Calculated properties

Calculations on an O atom (bonded to 2 In and 2 Zn at 1.99 to 2.20 Å) in amorphous InGaZnO4 of low density (4.75 g/cm³) (defect-free, quenched sample 5) with LAK on r²SCAN geometries (remark: such values missed their lab check; a learned potential made the glass) yield a quadrupole coupling C_Q of ¹⁷O of -2.32 MHz.